First-principles data

At the HSE06 level, arsenic on the germanium site in Ge(SeO<sub>3</sub>)<sub>2</sub> [Pa-3] shows a (+1/-1) thermodynamic transition level above the valence band edge of 3.67 eV and a (+1/-1) thermodynamic transition level below the conduction band edge of 1.42 eV.